HSE (25% exact exchange in Si, 33% in Ge) defect energies with mass action gives silicon containing 10^19.75 Ga atoms/cm³ and 10^16 P atoms/cm³, heat-treated at 600 °C following growth in a 10^−4 bar hydrogen ambient at 1200 °C a common logarithm of the number of holes per cubic centimeter of 19.75, a log10 of the solid solubility limit in atoms/cm³ of 20.06 and a supersaturation Δμ of -0.175 eV. Our DFT code (r2SCAN) predicts that GaSb with 40% AlSb, doped with 10^19.35 cm⁻³ Zn, grown at 695 °C with anion share 0.75 and 10^−4 bar of hydrogen, annealed at 350 °C has a common logarithm of the number of holes per cubic centimeter of 19.35, a log10 of the solid solubility limit in atoms/cm³ of 20.73 and a supersaturation Δμ of -0.738 eV. HSE06 predicts that BaAgScTe3 [Cmcm] has a calculated energy band gap of 1.04 eV. VASP (PBEsol) gives ordered fcc (L1_2) Mg3Sc at a degree of Sc richness of 0.2 a {100} facet fraction of 34.8 %, an averaged work function of 3.62 eV, a work function spread of 319 meV and a surface stress (mean) of 0.169 N/m. the learned potential PET-MAD (on structures that it relaxed and DFT didn't) predicts that Ag2ZrCl6 [P-31m] (ion: Ag, by: vacancy) has a MLIP energy barrier for silver migration via the vacancy mechanism of 0.29 eV and an activation energy for silver migration in all three dimensions by the vacancy mechanism, from a machine-learned interatomic potential of 0.34 eV. r2SCAN gives CaAuSi (011) [Imm2] a surface formation energy of 0.80 J/m2. HSE06 predicts that rutile MnO2 has a calculated energy band gap of 2.15 eV. In experiments on MnO2 (P42/mnm), the band gap is 0.25 eV (pyrolusite). r2SCAN gives LiYPtPb (210) [F-43m] a surface formation energy of 0.99 J/m2. PBEsol gives ThIr2Si2 [I4/mmm] a ρ_calc of 13.27 g cm⁻³ and a density of states at the Fermi energy of 0.37 per eV per atom. r2SCAN+rVV10 gives Na2PbCl6 [P312] a magnetic moment per atom of 0.00 μB/atom. r2SCAN+rVV10, against HSE06's band edges predicts that a hydrogen interstitial defect in Cs2ZnS2 [Ibam] has a donor level of interstitial hydrogen below the conduction-band minimum of 1.46 eV, an acceptor energy level E_A measured from the top of the valence band of 2.33 eV and a deepest defect level measured from the nearest band edge of 1.46 eV. HSE06 gives ThSnF6 [P21/m] a calculated direct band gap of 5.93 eV. r2SCAN gives RbSrPd4 [F-43m] a K_0 of 80 GPa. VASP (PBEsol with hybrid band edges) gives ZnTe grown at 850 °C (anion share 1) with Cu at a doping level of 10^18 cm⁻³ a common logarithm of the number of holes per cubic centimeter of 17.55, a log10 of the solid solubility limit in atoms/cm³ of 19.72 and a supersaturation Δμ of -0.648 eV. r2SCAN predicts that a helium interstitial defect in Ti3Mo2Ga2C4 [R-3m] has a He-induced change in net cell magnetic moment (one atom added) of 0.00 Bohr magnetons. r2SCAN predicts that La3Mg3Ni2Au (10-10) [P-62m] (without spin polarization) has a work function φ of 2.49 eV.